sublimation Al3(OMe)3Cl6(s) → Al3(OMe)3Cl6(g), molecular solid crystallizing in P21/c, primitive cell containing 4 formula units / rev-vdW-DF2 (remark: this method missed its lab check on differences between like compounds) / change in zero-point energy on sublimation -3.4 kJ/mol
W(C6H6)2(cr), molecular crystal, space group Pa-3, 4 formula units per primitive cell, hypothetical packing copied from the Cr analogue / rev-vdW-DF2 (remark: this method missed its lab check on differences between like compounds; the crystal wasn't fully relaxed) / change in zero-point energy on sublimation -2.0 kJ/mol
sublimation Cu2(C9H19N2O)2(s) → Cu2(C9H19N2O)2(g) (C9H19N2O has SMILES CCOC(=NC(C)C)[N-]C(C)C), molecular solid crystallizing in P21/c, primitive cell containing 2 formula units / rev-vdW-DF2 (remark: this method missed its lab check on differences between like compounds) / change in zero-point energy on sublimation -5.0 kJ/mol